Simulation summary

gas-phase reaction W(C6H6)2 → W(C6H6) + C6H6 | a collision-limit estimate on CCSD(T)//PBE0-D3(BJ) (remark: not checked against measurements; a ground state's spin is unsure) | log10 of an upper bound on the high-pressure rate constant in s⁻¹ (200 °C) -24.8
the gas-phase ion-pair formation e⁻ + MoCl2(NMe2) → MoCl2⁻ + NMe2⁺ (rearranged) + e⁻ | CCSD(T)//ωB97X-D3(BJ) (remark: not checked against measurements) | thermochemical threshold energy at 0 K 6.80 eV
NbP (I41md), self-supporting film (orientation (112), thickness 1.09 nm), 10 atomic planes, asymmetric terminations, Nb-terminated upper surface with an ordered array of 3.4 N adatoms per nm², 300 K, current parallel to [1-10] | r2SCAN meta-GGA (remark: not checked against measurements; magnetic here, unlike the bulk, perhaps spuriously; functionals differ widely on its moments) | ballistic conductance per width (Fermi level shifted by -0.2 eV) 1.06 G₀/nm | ballistic conductance per width (Fermi level shifted by -0.1 eV) 1.60 G₀/nm | ballistic conductance per width (Fermi level shifted by +0.1 eV) 2.48 G₀/nm | ballistic conductance per width (Fermi level shifted by +0.2 eV) 3.21 G₀/nm
In-Zn-O in the amorphous phase (In:Zn at. ratio 1:5), O atom (bonded to 4 Zn; 3.54 Å from the defect) (the lower in shift of 2 such) at interstitial H (charge +1; as a hydroxyl; nearest metals Zn at 2.3 Å, Zn at 2.3 Å, Zn at 2.6 Å, Zn at 2.6 Å and Zn at 2.7 Å) | r2SCAN meta-GGA (remark: not checked against measurements; a learned potential made the glass; without the cell's charged background, about 0.2 eV higher per unit of positive charge; with the core hole its sign may differ) | initial-state O 1s binding-energy shift (relative to its element's mean in the defect-free film) -0.17 eV | initial-state O 1s binding-energy shift (relative to the same atom without the defect) 0.01 eV
hydroxylated α-cristobalite SiO2(101) (single silanols, 4.9 OH/nm²), O atom (in C4H9O2Sb; bonded to C and Sb; accepting an H bond from O; one of 2 alike) of the adsorbed product of the step O-Sb(OEt)2* + H → O-Sb(OEt)(OCHMe)* + H2 (earlier: Sb(OEt)3 binds at O-H and loses OEt as EtOH), surface coverage 0.61 nm⁻² | r²SCAN ΔSCF on r²SCAN+rVV10 geometries (remark: its lab check passed, but had no case like this; the product may have lower forms; less sure, as electrons probably drifted into a level that the hole pulls down) | core-level O 1s binding energy (from the vacuum level of the adsorbate-free surface, calibrated to one measured line) 537.16 eV | core-level O 1s binding-energy shift (relative to the substrate's own line) -0.81 eV | final-state (screening) part of the O 1s shift (relative to the substrate's own line) -0.76 eV
gas-phase ion-pair formation e⁻ + Hf(SiCl3)(NMe2)3 → Hf(NMe2)3⁺ + SiCl3⁻ + e⁻ | B2GP-PLYP-D3(BJ)//ωB97X-D3(BJ) (remark: not checked against measurements) | thermochemical threshold energy at 0 K 6.02 eV
romarchite (SnO), N_O, charge -1, S4 but nearly D2d symmetry | HSE06 at r²SCAN's lattice | mean distance from N to 4 Sn neighbours (for the defect's N) 2.165 Å
HF attack with H3O⁺ on the Ge-Ge bond of GeH(GeH3)2-GeH3 in aqueous solution (germanium cluster model), 3 more explicit waters, c(etchant) = 1 mol/L, etchant preassembled, direct reaction with no adduct, alternative to the lowest route found | PBE0-D3(BJ)/SMD//B3LYP-D4 (remark: this method missed its lab check; a structure keeps a stray imaginary mode; ωB97M-V's barriers for Ge and SiGe are far above those from measured etch rates) | Gibbs energy barrier at 25 °C (largest rise from the reactants or any minimum reached first) 186.3 kJ/mol